Simulation summary

Calculations on an ordered alloy with Mn on 1 of 16 Ru sites in Ru (P63/mmc) (neutral Ru15Mn cell of symmetry P-6m2, in tension along [0001], other stresses relaxed) with DFT-PBEsol (remark: not checked against measurements; earlier instabilities weren't tested; the pure host has one before its peak) yield an ideal tensile strength (ITS, first local maximum in true stress) of 41.3 GPa, an engineering strain at the peak of the tensile stress–strain curve of 11.1 % and a relative change in theoretical tensile strength σ_th vs. the pure host of -13.3 %. Calculations on Sc substituting for Cu at the Σ5 (210)[001] symmetric tilt grain boundary in fcc Cu (one Sc atom per 0.14 nm² of boundary, pulled along its normal at 0 K with the lateral lattice held, 30-site bicrystal 3.6 Å across at its narrowest with boundaries 12 Å apart) with RPBE (remark: not checked against measurements; a rearranged structure's, as it gave way in part first, so it may depend much on the loading steps; usually a few % past an instability) yield an ideal tensile strength (maximum normal stress) of 10.6 GPa.